formula & space group & method & result \\
\hline
glaserite-type Cs₃NaMo₂O₈ & - & DFT (r2SCAN) & band gap pressure coefficient -9.0 meV/GPa; calculated band gap volume deformation potential 0.24 eV; calculated hydrostatic deformation potential of the lowest direct gap (dE/d ln V) -0.03 eV; B 26.9 GPa \\
Cr₂Os₃Ir₃ & Pm, No. 6 & DFT (r2SCAN) & average Bader volume of Cr 8.7 Å^3; average Bader volume of Os 14.8 Å^3; average Bader volume of Ir 15.5 Å^3 \\
Sc₇Hf & Fm3̄m, No. 225 & DFT (r2SCAN) & hafnium electric field gradient (V_zz) 0.00 ×10²¹ V/m² \\
Ta2NbP & Cmcm & DFT (r2SCAN) & elastic tensor component C11 324 GPa; elastic tensor component C12 150 GPa; elastic tensor component C13 167 GPa; elastic tensor component C22 346 GPa; elastic tensor component C23 176 GPa; elastic tensor component C33 329 GPa \\
AgAu₅ & Amm2, No. 38 & DFT (r2SCAN) & Ag–Ag nearest-neighbor distance 2.88 angstrom; Au–Au nearest-neighbor distance 2.88 angstrom \\
BaNi2In & P63/mmc & DFT (r2SCAN) & density of states at the Fermi level 0.69 per eV per atom \\
YCdInS₄ & Imma, No. 74 & r²SCAN shifted to the HSE06 gap & n_∞ 2.42; ion-clamped dielectric constant 5.87; n at 589 nm 2.63; zero-frequency electronic birefringence Δn(0) 0.029; birefringence value (Δn) at λ = 589 nm 0.046; direct-transition absorption onset at α = 1 × 10⁴ cm⁻¹ 2.26 eV \\
Sr2Pt4In3Sb & P-4m2 & DFT (r2SCAN) & 5d orbital population per Pt atom (occupied states) 9.2; centroid of the occupied Pt 5d PDOS (E_F = 0) -3.19 eV; 5s orbital population per In atom (occupied states) 1.4; centroid of the occupied In 5s PDOS (E_F = 0) -5.92 eV; 5p orbital population per In atom (occupied states) 2.2; centroid of the occupied In 5p PDOS (E_F = 0) -3.10 eV \\
Sc₄NbRu₅ & P4/mmm, No. 123 & DFT (r2SCAN) & ε_2^inter(0.5 eV) 38; ε_2^inter(0.75 eV) 18; ε_2^inter(1 eV) 11; ε_2^inter(1.25 eV) 13; ε_2^inter(1.5 eV) 19; ε_2^inter(2 eV) 16 \\
Si(SO₄)₂ & C2/m, No. 12 & r²SCAN+rVV10 & atomic volume 12 Å3/atom \\
La2Pd4Sb3As & P-4m2 & DFT (r2SCAN) & volume-normalized absorption cross section of a small nanosphere in water (400–700 nm) 18 μm²/μm³; volume-normalized absorption cross section of a small nanosphere in water (700–1350 nm) 8.1 μm²/μm³ \\
Zr₆NiSn₂H₁₀ & P6̄2c, No. 190 & DFT (r2SCAN) & electronic density of states N(E_F) with SO coupling 0.40 per eV per atom \\